tetragonal AgAuBr4 in I4/mcm by rev-vdW-DF2 → atomic volume 27 Å3/atom
monoclinic Mn3FeSi6 in P2 by DFT-r2SCAN → formation energy -0.1 eV/atom
BaHF3 in Pna21 by DFT-PBE → calculated minimum direct band gap 6.43 eV
tetragonal BaAlF5 in P4_1 by a learned potential, which relaxed it where DFT didn't → MLFF-relaxed volume 14.38 Å3/atom, ML-potential formation energy at its own relaxed geometry -4.048 eV/atom, MLIP hull distance at the MLIP-optimized geometry 59 meV/atom